DFT results

monoclinic Nb7TaAsP7 in No. 3, neutral Nb vacancy (site 5 of 5), 32-atom cell by v2-sregTM -> density of states N(E) averaged over approximately EF ± 0.4 eV 0.414 states/eV per atom
monoclinic Si5C in No. 10, Ga replacing Si (site 3 of 5), 1 in 20 by HSE06 hybrid DFT (remark: doubtful: the cell isn't fully relaxed) -> density of states N(E) averaged over approximately EF ± 0.4 eV 0.117 states/eV per atom
tetragonal ZnAgBa4 in No. 123, Pd replacing Ag, 11.1% Pd by r2SCAN meta-GGA -> density of states N(E) averaged over approximately EF ± 0.4 eV 0.983 states/eV per atom
trigonal ZnMn2O6 in No. 162, neutral O vacancy, 27-atom cell by MS-PBEl -> density of states N(E) averaged over approximately EF ± 0.4 eV 0.345 states/eV per atom, spin polarization near the Fermi level 96.50 %, total spin magnetic moment of the cell 14 μB, highest spin moment of any atom 2.557 μB
triclinic AuSe6Br2 in No. 2 by r²SCAN+D3(BJ) (remark: doubtful: the average over energy may be far from the value at the Fermi level itself, and can even change the other way) -> density of states N(E) averaged over approximately EF ± 0.4 eV 0.290 states/eV per atom
cubic CdNi4Lu in No. 216, neutral He interstitial, 24-atom cell by BEEF-vdW -> density of states N(E) averaged over approximately EF ± 0.4 eV 0.807 states/eV per atom
A15 AuNb3, As replacing Nb, 1 in 24 by SOGGA11 -> density of states N(E) averaged over approximately EF ± 0.4 eV 1.056 states/eV per atom
monoclinic AgAu6Zr in No. 12, neutral Au vacancy (next to 2 Ag, 8 Au and 2 Zr), 32-atom cell by optPBE-vdW -> density of states N(E) averaged over approximately EF ± 0.4 eV 0.421 states/eV per atom
tetragonal Al2Co2Ir2MnTi in No. 115, neutral Ti-on-Al antisite (site 2 of 2), 32-atom cell by r2SCAN meta-GGA -> density of states N(E) averaged over approximately EF ± 0.4 eV 0.199 states/eV per atom, spin polarization near the Fermi level 84.40 %, total spin magnetic moment of the cell 21 μB, highest spin moment of any atom 3.485 μB
Sc4Pd2NiZn in R-3m, neutral Sc-on-Zn antisite, 32-atom cell by HSE06 hybrid DFT -> density of states N(E) averaged over approximately EF ± 0.4 eV 0.590 states/eV per atom
orthorhombic Al4Cu2NiRu in No. 38 by optB88-vdW -> density of states N(E) averaged over approximately EF ± 0.4 eV 0.314 states/eV per atom
Hf5ZrVN7 in R3m by r2SCAN meta-GGA (remark: not the ground state; doubtful) -> density of states N(E) averaged over approximately EF ± 0.4 eV 0.400 states/eV per atom
hexagonal Co3UScGe in No. 186 by PBEsol+SOC -> density of states N(E) averaged over approximately EF ± 0.4 eV 1.178 states/eV per atom, ΔH_mix relative to U2Co3Ge (P63/mmc) and Sc2Co3Ge (P63/mmc) 45.09 meV per atom
hexagonal MoW3C4 in No. 187, neutral C vacancy (next to 3 Mo and 3 W), 32-atom cell by rev-vdW-DF2 -> density of states N(E) averaged over approximately EF ± 0.4 eV 0.249 states/eV per atom
cubic Mo5Nb3 in No. 229, Ti replacing Nb, 1 in 12 by r²SCAN+SOC -> density of states N(E) averaged over approximately EF ± 0.4 eV 0.579 states/eV per atom
cubic AlCo4Nb in No. 216, Cd replacing Al, 1 in 4 by DFT (PBEsol) -> density of states N(E) averaged over approximately EF ± 0.4 eV 1.241 states/eV per atom, total spin magnetic moment of the cell 0.001 μB, highest spin moment of any atom 0.000 μB